First-principles data

| Compound | Space group | Case | measured | Theory | Remark | Result |
|---|---|---|---|---|---|---|
| AlGaAu₂Ba | P4/nmm, No. 129 | - | - | OFR2 | doubtful: it includes the strain energy of another functional's geometry | E_f -0.62 eV atom⁻¹ |
| Sb4S2SeTe3 | Cm | sheet, 1 layer | - | HSE06+D3(BJ) | doubtful | E_vac − E_CBM 5.01 eV |
| H2InAsO5 | P-1 | Cd substituting for In, 1 in 4 | - | GGA-PBEsol | - | substitution energy E_sub 3.12 eV |
| yttrium sulfide | Pnma, No. 62 | - | Y2S3 (monoclinic, P21/m): band gap = 2.58 eV | TASK | - | computed smallest valence-to-conduction band gap at the same k-point 1.556 eV |